First-principles data

| Crystal | System | Method | Remark | Result |
|---|---|---|---|---|
| amorphous In-Zn oxide (In:Zn = 1:5) | Zn atom (bonded to 4 O at 1.93 to 2.09 Å), defect-free, quenched sample 4 | r²SCAN | such values missed their lab check; a learned potential made the glass | C_Q (e²qQ/h) of ⁶⁷Zn -25.2 MHz; quadrupolar asymmetry parameter ηQ 0.08 |
| a-InGaZnO (In:Ga:Zn = 1:3:6) | Zn atom (bonded to 3 O; to 4 O without the defect; 1.97 Å from the defect) at an O vacancy holding one H (charge -1; as H on metal; the missing O was bonded to 1 Ga and 3 Zn; nearest metals Zn at 1.5 Å, Ga at 1.7 Å, Zn at 2.0 Å, Zn at 2.3 Å and Ga at 3.5 Å) | HSE06 on r2SCAN geometries | such values missed their lab check; a learned potential made the glass; metals trap two of the electrons, and in HSE06 such forms are almost never as stable as charge +1 | C_Q (e²qQ/h) of ⁶⁷Zn 18.4 MHz |